Simulation summary

Compound & Space group & Theory & Nearest neighbours (Y–Se) [Å] \\
\hline
Y2Se3 & P2_1/m & r2SCAN+rVV10 & 2.74 \\